Computed values

DFT-LDA predicts that AuAs [Cmcm] has a lowest zone-center optical phonon frequency (negative if imaginary) of 61.18 cm⁻¹.
B1WC gives Ga2O3 [R3m] a calculated band gap of 3.42 eV. Experiment gives Ga2O3 (γ, defect spinel) a band gap of 5.0 eV.
MACE-MPA-0 (machine-learned potential) gives TaW$_{4}$ [R-3m] a lowest zone-center optical phonon frequency (negative if imaginary) of 155.9 cm⁻¹.
DFT (PBEsol) gives ZrCr$_{2}$SiC$_{4}$ [P3m1] an average volume per atom of 11.4 Å3/atom.
DFT (PBEsol) gives barium zinc oxysulfide [P6$_{3}$mc] a lowest zone-center optical phonon frequency (negative if imaginary) of 50.07 cm⁻¹, a κ$_{l}$,avg (300 K) of 3.481 W/m·K, a lattice thermal conductivity κ$_{⊥}$ (normal to c) at 300 K of 3.736 W/m·K, a c-axis phonon thermal conductivity κ$_{ph}$ at T = 300 K of 2.973 W/m·K and a directionally averaged lattice thermal conductivity at 300 K without isotope scattering of 3.514 W/m·K.
DFT (PBEsol) predicts that ordered Cs$_{2}$Se$_{0.5}$Te$_{0.5}$ [R-3m] has a m$_{e}$* of 0.32 m0.
HSE06 hybrid DFT gives ordered Rb$_{0.5}$K$_{0.5}$O [C2/c] a calculated smallest valence-to-conduction band gap at the same k-point of 3.725 eV.
optB88-vdW predicts that Zr$_{2}$Sn$_{3}$S$_{10}$ [P-3m1] has a m$_{e}$* of 0.65 m0.
PBEsol+U predicts that FrCuO$_{2}$ [Cmcm] has a hole conductivity effective mass (directional harmonic mean) of 2.534 m0, a Hill shear modulus of 11.33 GPa, a Young's modulus (Voigt–Reuss–Hill average) of 30.49 GPa, a Poisson's ratio (Voigt–Reuss–Hill average) of 0.346, a longitudinal sound speed in the polycrystalline material of 2.850 km/s and a v$_{t}$ (polycrystal) of 1.383 km/s.
TM gives Sn$_{3}$GeS$_{2}$Se$_{6}$ [P3m1] (remark: doubtful: it includes the strain energy of another functional's geometry) an enthalpy of formation of -0.40 eV atom⁻¹.
DFT (PBEsol) predicts that LiVF$_{6}$ [Fm-3m] has an average volume per atom of 13.8 Å3/atom.
PET-MAD-S 1.6+D3(BJ) (machine-learned potential) predicts that MgCdZn$_{2}$S$_{4}$ [P-42m] has an average volume per atom of 21.3 Å3/atom.
DD-r2SCANH predicts that Cd$_{3}$In$_{2}$GaP$_{3}$Se$_{3}$ [Cm] (biaxially strained by +0.8% in the (010) plane) has a calculated smallest valence-to-conduction band gap at the same k-point of 1.525 eV.
rVV10 predicts that ZrW$_{2}$S$_{5}$Se [Cm] (biaxially strained by +1.5% in the (001) plane) (remark: without LO-TO splitting) has a maximum zone-center phonon frequency (no LO-TO splitting) of 400 cm⁻¹.
HSE06+D3 predicts that RuO4 [C2/c] (at 3 GPa) has a calculated band gap of 3.64 eV.
r2SCAN+D3(BJ) gives ordered In$_{0.5}$Ga$_{0.5}$Sn [P4/mmm] (remark: doubtful: it relaxed to a cell whose proportions differ from the given one's by over 8%) an enthalpy of formation of 0.13 eV atom⁻¹.